Computed values

Calculations on the (100) surface plane of MoNi8 in I4/mmm (7.4 Å film) with HISS yield a calculated energy band gap of 0.00 eV.